[DD-RSH-CAM with spin-orbit coupling] Sr2YBiO6 (space group Pn-3): calculated difference between the lowest direct and fundamental band gaps (E_dir − E_g) in DD-RSH-CAM = 0.00 eV
[DD-RSH-CAM with spin-orbit coupling] KBa4Bi3O (space group I4/mcm): calculated difference between the lowest direct and fundamental band gaps (E_dir − E_g) in DD-RSH-CAM = 0.10 eV
[DD-RSH-CAM] P2O5 (space group C2): calculated difference between the lowest direct and fundamental band gaps (E_dir − E_g) in DD-RSH-CAM = 0.05 eV
[DD-RSH-CAM with spin-orbit coupling] LaMoN3 (space group C2/c): calculated difference between the lowest direct and fundamental band gaps (E_dir − E_g) in DD-RSH-CAM = 0.05 eV